First-principles data

formula, case, theory, remark, result
amorphous MoO3 with 4.1 OH per nm² (a model of molybdenum's native oxide), "reaction O-H* + Hf(NMe2)4 → O-Hf(NMe2)3* + HNMe2 (Hf(NMe2)4 = tetrakis(dimethylamido)hafnium) at a full inhibitor layer of butanethiol (bound by BuSH + OH* → C4H9S* + H2O; 4.1 per nm²), less one molecule per cell,, 1.46 nm² cell", HSE06-D3(BJ)//r2SCAN+rVV10, not checked against measurements; one patch of a glass that a learned potential made, "reaction energy from the separated reactants to the adsorbed products -2.13 eV; ΔE, separated reactants → separated products -1.17 eV"
a-HfO2, "reaction Hf-O + NH3 → Hf-NH2 + H-O of one molecule with one Hf-O bond, typical-bond average, N = 3", r2SCAN on r2SCAN+rVV10 geometries, the same calculation in r2SCAN+rVV10 missed its lab check on reaction energies; a learned potential made the glass; the search is unsure in glasses with a metal; at some sites the attacked bond doesn't fully break, energy of the product minus that of the free molecule plus the empty glass 1.93 eV
HCOOH* dissociation into HCO* and OH* on Cu(111), -, r2SCAN+rVV10//rev-vdW-DF2, not checked against measurements, reaction energy with each species adsorbed separately 0.57 eV
"Al (111) surface, no adsorbates", "etch step Cl2(g) → 2 Cl (each on 1 Al) (Cl2 breaking its Cl-Cl bond), 1.10 nm² surface cell", r2SCAN+rVV10, not checked against measurements, energy change from the separated reactants to the product -4.59 eV